AgCuCoSn (Pmm2), shear strain of +1.5% between the [010] and [100] directions; DFT-PBE; density of states N(E) averaged over approximately E_F ± 0.2 eV 0.459 states/eV per atom
ordered CoGe0.5Si0.5 (P4/mmm), at a pressure of 8 GPa; DFT-PBE; density of states N(E) averaged over approximately E_F ± 0.2 eV 0.511 states/eV per atom; average v_F 3.928 10⁵ m/s; electron spin polarization in an energy window around E_F -6.16 %; maximum local spin moment 0.441 μ_B
MgHfP2 (R-3m); DFT-PBE; density of states N(E) averaged over approximately E_F ± 0.2 eV 0.171 states/eV per atom; average v_F 5.731 10⁵ m/s
ReRu9 (P-6m2), -0.5% (0001) biaxial strain; DFT (LDA); density of states N(E) averaged over approximately E_F ± 0.2 eV 0.774 states/eV per atom; E_strained − E_unstrained 2.029 meV atom⁻¹; ⟨σ_∥⟩ (tension positive) -4.012 GPa
delta-NbN; TPSS; density of states N(E) averaged over approximately E_F ± 0.2 eV 0.484 states/eV per atom
ZrSi4Ge5 (R3m); DFT (LDA) (remark: doubtful); density of states N(E) averaged over approximately E_F ± 0.2 eV 0.140 states/eV per atom
ReSSe, sheet; DFT-PBEsol; density of states N(E) averaged over approximately E_F ± 0.2 eV 0.540 states/eV per atom
alpha-NiS, +2.4% (0001) biaxial strain; DFT-r2SCAN; density of states N(E) averaged over approximately E_F ± 0.2 eV 0.659 states/eV per atom; average v_F 3.466 10⁵ m/s; E_strained − E_unstrained 11.08 meV atom⁻¹; ⟨σ_∥⟩ (tension positive) 5.536 GPa
RuIr3Ni2Si3 (P3m1); DFT (LDA); density of states N(E) averaged over approximately E_F ± 0.2 eV 0.686 states/eV per atom
SnSi2 (Fm-3m); LAK; density of states N(E) averaged over approximately E_F ± 0.2 eV 0.501 states/eV per atom; average v_F 12.63 10⁵ m/s
Mn2NiCuSb2 (R3m), -1.6% uniaxial strain along [0001]; DFT-PBEsol; density of states N(E) averaged over approximately E_F ± 0.2 eV 0.398 states/eV per atom; electron spin polarization in an energy window around E_F -5.99 %; maximum local spin moment 3.835 μ_B; E_strained − E_unstrained 1.927 meV atom⁻¹; uniaxial stress σ (positive in tension) -2.238 GPa
CrFe3 (P4/mmm); DFT-PBE (remark: doubtful); density of states N(E) averaged over approximately E_F ± 0.2 eV 1.201 states/eV per atom; average v_F 2.197 10⁵ m/s; electron spin polarization in an energy window around E_F -30.34 %; maximum local spin moment 2.317 μ_B
Fe3RhN (Pm-3m), +1.6% (111) biaxial strain; DFT-PBE; density of states N(E) averaged over approximately E_F ± 0.2 eV 1.144 states/eV per atom; electron spin polarization in an energy window around E_F -10.40 %; maximum local spin moment 2.240 μ_B
Sb2S2Te (I4/mmm); DFT-PBE (remark: doubtful); density of states N(E) averaged over approximately E_F ± 0.2 eV 0.126 states/eV per atom
VGe2Sb (R3m), +2.4% (0001) biaxial strain; DFT-PBEsol; density of states N(E) averaged over approximately E_F ± 0.2 eV 0.784 states/eV per atom; average v_F 2.400 10⁵ m/s; E_strained − E_unstrained 7.898 meV atom⁻¹; ⟨σ_∥⟩ (tension positive) 2.715 GPa
LuCoC2 (Amm2); DFT-PBE; density of states N(E) averaged over approximately E_F ± 0.2 eV 0.397 states/eV per atom; average v_F 2.481 10⁵ m/s; ħω_p (directional average) 2.630 eV; bulk resistivity × MFP, directional mean 20.02 10⁻¹⁶ Ω m²